PBE predicts that ZrTiSi2 (space group Pmn21) has a lattice constant a of 3.727 Å, a lattice constant b of 6.770 Å, a lattice constant c of 5.183 Å, a density of 4.959 g/cm³ and a mean distance to the nearest neighbour of 2.544 Å. LDA gives Cd<sub>2</sub>ZnSTe<sub>2</sub> (space group No. 44) (-1% biaxial strain parallel to (001)) a lattice constant a of 4.191 Å, a lattice constant b of 4.251 Å, a lattice constant c of 18.32 Å, a density of 5.878 g/cm³, a mean distance to the nearest neighbour of 2.553 Å and a shortest distance from Cd to its first shell of neighbours of 2.522 Å.